{"compound": "low-density non-crystalline InGaZnO4 (mass density 5.24 g/cm³)", "system": "In atom (neighbours O at 2.06, 2.06, 2.09 and 2.11 Å; nearest metal Zn at 3.24 Å; 5.4 Å from the defect) at an O vacancy (charge +1; the missing O was bonded to 1 In, 1 Ga and 2 Zn; nearest metals In at 1.9 Å, Zn at 2.3 Å, Zn at 2.4 Å, Ga at 2.7 Å and Zn at 3.6 Å)", "method": "r2SCAN", "remark": "a learned potential made the glass; this form is never the stable one in HSE06", "s-channel spin population in the atom's projector augmented-wave sphere [electrons]": 0.005, "p-orbital spin population in the atom's PAW sphere [electrons]": 0.002, "d-projected spin population within the atomic PAW sphere [electrons]": 0.001}